DFT results

the reaction CoH(PF3)* → Co(PF3)* + H* on Al/Co-terminated CoAl(110) by rev-vdW-DF2 (remark: the program warned about an electronic state) -> d$_{TS}$(Co-H), breaking bond 2.36 angstrom, modulus of the imaginary harmonic frequency of the transition structure on a rigid slab 486 cm⁻¹, net Bader charge on the adsorbate in the activated complex -0.81 e, ZPVE correction to the forward barrier height -0.04 eV